formula, space group, method, remark, result
tetragonal In2LaMgZn, #119, PET-OMat-S (machine-learned potential), -, E_f -0.3 eV atom⁻¹
trigonal C2Sb2Ti3V, #156, PET-OMAD-S (machine-learned potential), without LO-TO splitting, highest-frequency Γ mode without LO–TO splitting 606 cm^-1